At the DD-PBE0 on HSE06 geometries level, Al on Si's site in Si2N2O (Cmc21) (charge 0, spin 1/2, about C1 symmetry, nucleus: N with 3 Si at 1.71 to 1.73 Å, 2.77 Å from the atom with the most spin) shows an isotropic part of the nitrogen-14 hyperfine tensor of 1.16 MHz, a ¹⁴N anisotropic hyperfine constant b (A∥ = a + 2b) of 1.89 MHz, a ¹⁴N quadrupole coupling constant e²qQ/h of -1.96 MHz and a local spin population from Voronoi analysis of 0.031 electrons.

According to DD-PBE0 on HSE06 geometries, a complex of a H interstitial and a H interstitial in β-Si<sub>3</sub>N<sub>4</sub> (charge -1, spin 1/2, about Cs symmetry, nucleus: N with 3 Si at 1.71 to 1.75 Å, 1.75 Å from the atom with the most spin, mean of 2 alike, the lower in isotropic coupling's size of 2 such) (remark: this charge is never the stable one) has an isotropic part of the nitrogen-14 hyperfine tensor of 11.3 MHz, a ¹⁴N anisotropic hyperfine constant b (A∥ = a + 2b) of 1.19 MHz, a ¹⁴N quadrupole coupling constant e²qQ/h of -2.35 MHz and a local spin population from Voronoi analysis of 0.039 electrons.